Calculated properties

Crystal, Space group, Case, Functional, Remark, Result
CoSi, P213, "freestanding [100]-oriented nanowire, 1.08 nm in diameter,, 38 atoms per repeat, as Co19Si19", PBEsol on rescaled r²SCAN geometries, functionals differ widely on its moments, maximum atomic magnetic moment 0.35 μB; lowest site magnetic moment (largest moment taken as positive) -0.02 μB; Σμ_i over all atoms in the 38-atom cell 1.82 μB
α-Ga2O3, R-3c, "P at the O position, charge -1, no free-carrier scattering, averaged over directions", r²SCAN + T-matrix and Boltzmann transport, this method missed its lab check on dopants that give free carriers; the defect's scattering is probably a little low, κL at 300 K with 1 × 10¹⁷ defects/cm³ 16.3 W m⁻¹ K⁻¹; lattice thermal conductivity at 300 K for a defect concentration of 1 × 10¹⁸ cm⁻³ 16.3 W m⁻¹ K⁻¹; lattice thermal conductivity (LTC) with 1 × 10^19 defects/cm^3 at T = 300 K 15.8 W m⁻¹ K⁻¹; lattice thermal conductivity at 300 K for a defect concentration of 1 × 10²⁰ cm⁻³ 12.7 W m⁻¹ K⁻¹; phonon heat conductivity for 1 × 10²¹ defects per cubic centimeter at 300 K 6.88 W m⁻¹ K⁻¹
the gas-phase ion-pair formation e⁻ + SiH3(tBu) → SiH2(tBu)⁺ + H⁻ + e⁻, -, -, r²SCAN-D4//ωB97X-D3(BJ), not checked against measurements, "Eth (thermochemical, 0 K) 10.01 eV"
Ir on Fe(100) in pseudomorphic registry, -, 3 monolayers, r²SCAN+rVV10, -, "Φ 5.67 eV; minimum interatomic distance between the first monolayer and substrate Fe 2.56 Å; Bader charge per atom in the first layer -0.46 e; magnitude of the Hirshfeld spin moment per top-layer atom 0.17 μB; top-layer d-band center, εd − EF -1.98 eV"
(0001)-oriented SiC (4H polytype) with one OH bonded to each uppermost silicon atom, -, "band of the rock of CH3 bonded to Si (mixed with the antisymmetric Si-C stretch of CH3 bonded to Si; the 2nd highest in wavenumber of 3 such; 2 modes per cell) at the reacting site after the step O-H* + SiMe3(NMe2) → O-SiMe3* + HNMe2, 1.0 nm² cell", r²SCAN+rVV10, an idealized termination; the product may have lower forms, mean harmonic wavenumber weighted by IR intensity 770 cm-1; harmonic vibrational frequency upon H-to-D isotopic substitution 630 cm-1
gaseous CCl3O⁺, -, "singlet, in loosely held pieces, cation of: trichloromethoxy radical", ωB97X-D3(BJ), -, minimum Hirshfeld charge on a single Cl atom 0.05 e; Hirshfeld charge of the most positive chlorine atom 0.45 e; Hirshfeld charge q(C) 0.38 e; Hirshfeld charge q(O) 0.06 e
dissociation of Al(N(CH3)2)3I* into Al(N(CH3)2)3* and I* on Al-terminated θ-CuAl2(001), -, -, harmonic transition-state theory on optB88-vdW//rev-vdW-DF2, the same calculation in rev-vdW-DF2 missed its lab check on barriers, log10 kf(200 °C) in s⁻¹ 4.9; log10 kf(300 °C) in s⁻¹ 6.4; log10 kf(400 °C) in s⁻¹ 7.4; base-10 logarithm of the per-site reverse rate constant in s⁻¹ at 300 °C and unit coverages 5.7
GaAs, F-43m, "Zr on Ga's site at the intrinsic stacking fault on (111), charge +1", PBEsol on rescaled r²SCAN geometries (VASP), not checked against measurements; uncertain by about 0.005 eV from the potential step across the fault, "dopant segregation energy at the site closest to the fault plane, taken from the side of the polar fault with the lower dopant energy, negative values meaning segregation is favored -0.177 eV"
a Si dangling bond (backed by two O and one Ge) near the interface of SiO2 on Ge(001), -, "1.1 Å into the amorphous SiO2 from interface 2, total charge 0, reaction: Si• + H2O → Si-OH + H", HSE06 hybrid DFT, "one path at one site in one model; the bonds that change differ from those named; the released atom ends up bonded, not free; an end point may not be fully relaxed; more than one step, with one saddle converged; not checked against measurements", transition-state energy relative to the isolated neutral dangling bond and gas-phase H2O 0.38 eV
Cl substituting for Si at the coincidence interface of tetragonal MoSi2(110) with Ti(0001), -, "substituting for Si 0.3 Å from the interface plane, one solute atom per 0.71 nm², matched at 4:9 surface cells, rotated by 0.1°, Ti strained by 2.8% and 2.5%", r2SCAN meta-GGA, "not checked against measurements; an idealized interface, with no sites tried inside the Ti; a lower structure may exist; a lower, rearranged form isn't counted", energy change on moving the solute from a substitutional site in bulk MoSi2 to the segregation site -1.65 eV
"thermal ALD of TiAl on Al-terminated γ-TiAl(110) from TiBr4, then AlCl3, then H2", -, "doses: 10 Pa for 2 s then 100 Pa for 10 s then 100 Pa for 10 s, with 5 s purges", a mean-field microkinetic model on rev-vdW-DF2 (worse than guessing on published processes), "this model missed its lab check; saturation is unsure, as dense layers rebuild the surface; etching; that may be false, as this functional puts deposition too far uphill; the amount may depend on the film's assumed reach", net number of Al atoms deposited per unit area per cycle at 300 °C -2.3 atoms/nm²; net number of Ti atoms deposited per unit area per cycle at 300 °C -2.3 atoms/nm²; net number of Al atoms deposited per unit area per cycle at 400 °C -7.5 atoms/nm²; net number of Ti atoms deposited per unit area per cycle at 400 °C -7.5 atoms/nm²
regular Si-Si bond with added 2 F near the interface of SiO2 on Si(001) (model 2), -, 1.9 Å into the Si from interface 1, HISS, one site in one model; the defect moves or rebonds away from this site; not checked against measurements, "Eb relative to 2 free F atoms (positive if bound), at fixed charge q = +1 8.08 eV"